{"formula": "copper germanium sulfide", "sg": "P31m", "xc": "DFT-r2SCAN", "density of states within about 0.4 eV of the Fermi energy [states/eV per atom]": 0.367}
{"formula": "CuRh3Al4", "sg": "Im-3m", "xc": "r2SCAN-L", "density of states within about 0.4 eV of the Fermi energy [states/eV per atom]": 0.436}
{"formula": "In2Ga5N4As3", "sg": "Cm", "xc": "DFT (LDA)", "density of states within about 0.4 eV of the Fermi energy [states/eV per atom]": 0.079}
{"formula": "Sr3FeNb2O9", "sg": "P-3m1", "xc": "vdW-DF", "density of states within about 0.4 eV of the Fermi energy [states/eV per atom]": 0.167, "spin polarization near the Fermi level [%]": -97.30, "largest atomic spin magnetic moment [μ_B]": 3.695}
{"formula": "VHfWC3", "sg": "P-3m1", "xc": "DFT-r2SCAN", "density of states within about 0.4 eV of the Fermi energy [states/eV per atom]": 0.390}
{"formula": "Hg4SiGe3Te4", "sg": "P3m1", "case": "(0001) in-plane biaxial strain of -2.25%, no out-of-plane cell relaxation", "xc": "v2-sregTM", "density of states within about 0.4 eV of the Fermi energy [states/eV per atom]": 0.263}
{"formula": "Al3Bi2SbO6", "sg": "C2/m", "xc": "DFT-PBEsol", "density of states within about 0.4 eV of the Fermi energy [states/eV per atom]": 0.143, "highest zone-center phonon frequency of the computed cell [cm^-1]": 595.6, "excess enthalpy over a mechanical mixture of C2/m AlBiO2 and C2/m AlSbO2 [meV/atom]": -0.472}
{"formula": "CoAl2", "sg": "Fm-3m", "xc": "GAM", "density of states within about 0.4 eV of the Fermi energy [states/eV per atom]": 0.633}
{"formula": "fluorite-type cobalt disilicide", "xc": "DFT-PBEsol", "density of states within about 0.4 eV of the Fermi energy [states/eV per atom]": 0.324, "Hill-averaged shear modulus G_H [GPa]": 81.81, "Young's modulus E in the Hill approximation [GPa]": 215.4, "elastic tensor component C11 [GPa]": 274.2, "elastic tensor component C12 [GPa]": 156.6, "elastic tensor component C44 [GPa]": 102.0, "measured": "Young's modulus 160 GPa, C11 225 GPa (single crystal, 298 K, ultrasonic), C12 138 GPa (single crystal, 298 K, ultrasonic), C44 84 GPa (single crystal, 298 K, ultrasonic)"}
{"formula": "Ba4Ca3ScSb4", "sg": "I-42m", "xc": "vdW-DF3-opt1", "remark": "doubtful: the average over energy may be far from the value at the Fermi level itself, and can even change the other way", "density of states within about 0.4 eV of the Fermi energy [states/eV per atom]": 1.251}
{"formula": "Ti3InO", "sg": "Pm-3m", "xc": "DFT-PBEsol", "density of states within about 0.4 eV of the Fermi energy [states/eV per atom]": 1.178, "spin polarization near the Fermi level [%]": 6.10, "largest atomic spin magnetic moment [μ_B]": 0.283}
{"formula": "Ta6C5", "sg": "C2/m", "case": "-2% isotropic strain within the (001) plane", "xc": "DFT-PBEsol", "density of states within about 0.4 eV of the Fermi energy [states/eV per atom]": 0.311, "E(ε) − E(0) [meV/atom]": 16.26, "half-trace of the in-plane stress tensor (compression negative) [GPa]": -11.37}
{"formula": "CSi3", "sg": "Pmmn", "xc": "MS-B86bl", "density of states within about 0.4 eV of the Fermi energy [states/eV per atom]": 0.071}
{"formula": "Zr3Sc3Ru2Pd4", "sg": "I4/mmm", "case": "(110) in-plane biaxial strain of +1.6%, no out-of-plane cell relaxation", "xc": "DFT-PBEsol", "density of states within about 0.4 eV of the Fermi energy [states/eV per atom]": 0.702, "E(ε) − E(0) [meV/atom]": 9.207, "half-trace of the in-plane stress tensor (compression negative) [GPa]": 5.073}
{"formula": "ZrTiN2", "sg": "C2/m", "xc": "r2SCAN-L", "density of states within about 0.4 eV of the Fermi energy [states/eV per atom]": 0.456}
{"formula": "Pt2SnPdSe8", "sg": "P-1", "xc": "rVV10", "density of states within about 0.4 eV of the Fermi energy [states/eV per atom]": 0.293, "Hill-averaged shear modulus G_H [GPa]": 25.61, "Young's modulus E in the Hill approximation [GPa]": 65.69, "highest zone-center phonon frequency of the computed cell [cm^-1]": 213.5, "excess enthalpy over a mechanical mixture of C2/m PtPdSe4 and C2/m PtSnSe4 [meV/atom]": -0.296, "Poisson's ratio (Voigt–Reuss–Hill average)": 0.283}